At the HSEsol level, RbNbS$_3$ (P6$_3$mc) shows a formation enthalpy of -1.18 eV per atom.
According to r²SCAN+rVV10, Ga$_3$AsTe$_3$ (Cm) has a formation enthalpy of -0.38 eV per atom.